First-principles data

## Sr<sub>4</sub>GeBi [#15]
r2SCAN results
Bi NQCC (absolute value): 160 MHz
highest-frequency Bi NQR line: 25.0 MHz

## Mg-Cu-In compound MgCuIn<sub>2</sub> [#63]
r2SCAN results
imaginary dielectric function ε<sub>2</sub> (interband only) at 0.5 eV: 35
imaginary dielectric function ε<sub>2</sub> (interband only) at 0.75 eV: 46
imaginary dielectric function ε<sub>2</sub> (interband only) at 1 eV: 53
imaginary dielectric function ε<sub>2</sub> (interband only) at 1.25 eV: 43
imaginary dielectric function ε<sub>2</sub> (interband only) at 1.5 eV: 47
imaginary dielectric function ε<sub>2</sub> (interband only) at 2 eV: 32